DFT results

At the DFT (LDA) level, ZrWN2 [No. 174] shows a N(E) within ~0.4 eV of EF of 0.174 states/eV per atom. According to DFT (PBEsol), the neutral point defect Vac_Fe in FePt3 [No. 139] (32 atoms/cell) has a N(E) within ~0.4 eV of EF of 1.116 states/eV per atom, a spin polarization ratio near the Fermi energy of -11.15 %, a total magnetic moment per cell of 25.87 μB and a largest local spin magnetic moment μ_spin of 3.079 μB. At the hybrid DFT (HSE06) level, the point defect Li_Ge in Ti5Ge3 [No. 193] (8.33% Li doping) shows a N(E) within ~0.4 eV of EF of 0.443 states/eV per atom. According to BLYP, Ti3Pt [Pm-3n] has a N(E) within ~0.4 eV of EF of 1.280 states/eV per atom. According to hybrid DFT (HSE06), the point defect Sb_Ta (site 1 of 3) in Ta2S3 [No. 182] (1 out of 24) has a N(E) within ~0.4 eV of EF of 0.332 states/eV per atom. According to MS1, Nb substituting for Hf in Hf2Zr3Sb3 [P63/mcm] (1 in 8) has a N(E) within ~0.4 eV of EF of 0.803 states/eV per atom. According to r2SCAN+SOC, the neutral point defect Al_Ir in Zr3Ir2RhAl3 [No. 157] (27 atoms/cell) has a N(E) within ~0.4 eV of EF of 0.492 states/eV per atom. According to mBEEF, a neutral Sc-on-In antisite (9-fold site) in Sc3Pd2In4 [P-6] (27-atom cell) has a N(E) within ~0.4 eV of EF of 0.537 states/eV per atom. According to DFT (PBEsol), the neutral point defect Vac_Fe (site 2 of 3) in Fe3Co [No. 129] (32 atoms/cell) has a N(E) within ~0.4 eV of EF of 0.809 states/eV per atom, a spin polarization ratio near the Fermi energy of 0.42 %, a total magnetic moment per cell of 69.46 μB and a largest local spin magnetic moment μ_spin of 2.661 μB. At the DFT (PBEsol) level, Ag3SiTe4 [Pmn21] shows a N(E) within ~0.4 eV of EF of 0.488 states/eV per atom. According to TM, InGaAl10N10As2 [No. 1] has a N(E) within ~0.4 eV of EF of 0.039 states/eV per atom. At the r2SCAN+rVV10 level, Y3AgZn2 [No. 123] shows a N(E) within ~0.4 eV of EF of 0.722 states/eV per atom. At the AM05 level, a neutral Al-on-Ge antisite in Sr2Au4Al3Ge [P-4m2] (40-atom cell) shows a N(E) within ~0.4 eV of EF of 0.421 states/eV per atom. According to hybrid DFT (HSE06), the neutral point defect B_i in La2AgGa2 [No. 12] (30 atoms/cell) has a N(E) within ~0.4 eV of EF of 0.525 states/eV per atom. According to r2SCAN+rVV10, Ta3TiV2C6 [No. 156] has a N(E) within ~0.4 eV of EF of 0.395 states/eV per atom. According to DFT (LDA), the neutral point defect Ca_i in Ca2Ag5Zn2 [No. 123] (36 atoms/cell) has a N(E) within ~0.4 eV of EF of 0.401 states/eV per atom. According to r2SCAN+SOC, a neutral Mg vacancy in Sr2MgCu3As4 [P-4m2] (40-atom cell) has a N(E) within ~0.4 eV of EF of 0.275 states/eV per atom. At the AM05 level, the point defect Ag_Ti in anti-CdI2-type Ti2O [No. 164] (1 out of 18) shows a N(E) within ~0.4 eV of EF of 0.526 states/eV per atom. According to r2SCAN+SOC, the neutral point defect Vac_Au (site 2 of 2) in MgAu6Ag [No. 187] (24 atoms/cell) has a N(E) within ~0.4 eV of EF of 0.273 states/eV per atom. According to LAK, Hf substituting for Y in YIr2Si2 [Cmme] (1 in 6) has a N(E) within ~0.4 eV of EF of 0.400 states/eV per atom. At the OFR2 level, Hf3Zr4N7 [R3] shows a N(E) within ~0.4 eV of EF of 0.333 states/eV per atom. At the vdW-DF-C09 level, PtTa2Te6 [No. 2] shows a N(E) within ~0.4 eV of EF of 0.516 states/eV per atom. At the r2SCAN-L level, a neutral Ta vacancy (site 1 of 2) in ZrTa4C5 [I4/mmm] (50-atom cell) shows a N(E) within ~0.4 eV of EF of 0.270 states/eV per atom. At the BEEF-vdW level, the point defect O_S in Sc2InS4 [No. 141] (1 out of 16) shows a N(E) within ~0.4 eV of EF of 0.331 states/eV per atom. At the DFT (r2SCAN) level, a neutral Al vacancy (site 2 of 10) in CoAl5 [P3m1] (48-atom cell) shows a N(E) within ~0.4 eV of EF of 0.410 states/eV per atom, a spin polarization ratio near the Fermi energy of -16.00 %, a total magnetic moment per cell of 7.661 μB and a largest local spin magnetic moment μ_spin of 1.376 μB. According to HISS, the point defect Cd_In in Sc6In2O [No. 225] (1 out of 8) has a N(E) within ~0.4 eV of EF of 0.838 states/eV per atom. At the hybrid DFT (HSE06) level, the neutral point defect Vac_Pd (next to 3 Mg, 6 Pd, 4 Sc and 1 Sn) in MgSc2Pd4Sn [No. 166] (32 atoms/cell) shows a N(E) within ~0.4 eV of EF of 0.348 states/eV per atom. According to HSE06+D3(BJ), Sn4S7Te [Pm] has a N(E) within ~0.4 eV of EF of 0.044 states/eV per atom. According to HISS, Pt substituting for Zn (6-fold site) in Hf3Zn3N [Fd-3m] (1 in 12) has a N(E) within ~0.4 eV of EF of 0.441 states/eV per atom. At the OFR2 level, Ti4TaAl5 [No. 10] shows a N(E) within ~0.4 eV of EF of 0.759 states/eV per atom. According to N12, the point defect Ga_Ge in L12 Fe3Ge (1 out of 8) has a N(E) within ~0.4 eV of EF of 0.896 states/eV per atom, a spin polarization ratio near the Fermi energy of -53.44 %, a total magnetic moment per cell of 50.35 μB and a largest local spin magnetic moment μ_spin of 2.132 μB. According to MN12-L, Au substituting for Y in YB6 [Pm-3m] (1 in 4) has a N(E) within ~0.4 eV of EF of 0.127 states/eV per atom.